Crystal, Case, Functional, Remark, Isotropic hyperfine parameter a for ²⁷Al [MHz], b(²⁷Al) = (A_∥ − A_iso)/2 [MHz]
w-AlN, "Zr_Al-Hf_Al pair, charge -1, spin 1/2, about Cs symmetry, nucleus: Al with 4 N at 1.87 to 1.89 Å, 2.82 Å from the atom with the most spin, mean of 2 alike", DD-PBE0 on HSE06 geometries, the isotropic part lacks core polarization, 0.70, 2.35
α-Al2O3, "Si_Al-Ca_Al pair, charge -1, spin 1/2, about C1 symmetry, nucleus: Al with 6 O at 1.83 to 2.02 Å, 3.43 Å from the atom with the most spin", HSE06, this charge is never the stable one; the isotropic part lacks core polarization, 28.6, 1.53